DFT results

DFT (r2SCAN) predicts that ordered FrNiBr₁.₅Cl₁.₅ [R3̄m] (on the lattice of Fr2Pd2Br3Cl3) has a maximum atom-resolved spin moment of 1.667 μB.

hybrid DFT (HSE06) gives RbMgCrCl₆ [P312] (spins alternating (0001) planes) a maximum atom-resolved spin moment of 2.961 μB.

In the lab, unstrained K2ReCl6 (Fm-3m) shows an ordered moment of 2.6 μB (for Re, 4.2 K). hybrid DFT (HSE06) predicts that antifluorite K₂ReCl₆ (+3% uniaxial strain along [001], other dimensions held) (remark: not the ground state) has a maximum atom-resolved spin moment of 2.615 μB, a strain-induced change in total energy of 1.069 meV/atom and a uniaxial stress σ (positive in tension) of 0.527 GPa.

DFT (LDA) predicts that IrF₄ [Fdd2] (at 2.5 GPa) (remark: doubtful: the smearing may have much effect on the result) has a maximum atom-resolved spin moment of 0.684 μB.

SCAN0 gives RbMgCrF₆ [P312] a maximum atom-resolved spin moment of 2.869 μB.

DFT-PBEsol gives Sr₃Cr₂O₈ [R3̄m] (remark: doubtful: differences from other cells or methods may come from unequal k-meshes, smearings or other settings) a maximum atom-resolved spin moment of 0.719 μB.

DFT-PBEsol gives NaAgBaMnV₂O₈ [P3m1] a maximum atom-resolved spin moment of 4.205 μB.

r²SCAN+SOC gives GaCoF₆ [R3̄] a maximum atom-resolved spin moment of 3.245 μB and a maximum absolute site-resolved orbital moment m_orb of 0.207 μB.

sX-LDA gives MnSb₄Se₇ [C2/m] (spins parallel) a maximum atom-resolved spin moment of 4.685 μB.

hybrid DFT (HSE06) predicts that Ti₂CoN₂ [I4/mmm] (on the lattice of Hf2CoN2) (remark: doubtful) has a maximum atom-resolved spin moment of 1.464 μB.

vdW-DF-cx predicts that HfZrMoTiO₈ [P222] (-0.8% uniaxial strain along [010]) has a maximum atom-resolved spin moment of 1.476 μB.

MGGAC predicts that RbCrSnSe₄ [P1] (P1 order with 56% unlike pairs) has a maximum atom-resolved spin moment of 3.128 μB.